1. trigonal In3P2Sb (P3m1), (11-20) surface, d_slab = 8.6 Å: LDA (remark: doubtful: it includes the strain energy of another functional's geometry) surface energy 0.61 J/m2
2. tetragonal CdHg4Se5 (I-4m2), (100) surface, d_slab = 8.9 Å: Stillinger-Weber (force field) surface energy 0.58 J/m2
3. thortveitite-type Mg2As2O7 (C2/m), (110) surface, 15.3 Å film: PBEsol (remark: doubtful: the cells may differ in a second way, such as a distortion that only some of them made, so their differences needn't come from the stated change) surface energy 0.60 J/m2
4. trigonal In2AlSb3 (P3m1), (11-20) surface, d_slab = 6.8 Å: PET-OMAD-S (machine-learned potential) surface energy 0.47 J/m2
5. orthorhombic Sn2SSe (Pmn21), (100) surface, d_slab = 8.2 Å: vdW-DF (remark: doubtful: it includes the strain energy of another functional's geometry) surface energy 0.38 J/m2
6. trigonal TaSi2C3 (P3m1), (11-20) surface, d_slab = 6.3 Å: LDA (remark: doubtful: it includes the strain energy of another functional's geometry) surface energy 2.52 J/m2
7. rhombohedral NbW4 (R-3m), (0001) surface, d_slab = 9.3 Å: MACE-MPA-0 (machine-learned potential) surface energy 3.91 J/m2
8. orthorhombic Ir2NiSi6 (Immm), (100) surface, d_slab = 7.8 Å: PET-OMat-S (machine-learned potential) surface energy 1.31 J/m2